Simulation summary

* ordered In0.8Al0.2P (I-4m2): LDA conduction-band effective mass 0.09 m0
* (110) CsTiSeS2 surface (P-1), film thickness 3.4 Å: LDA (remark: doubtful: the gap is so narrow that the bands may be crossed or inverted) calculated smallest valence-to-conduction band gap at the same k-point 0.037 eV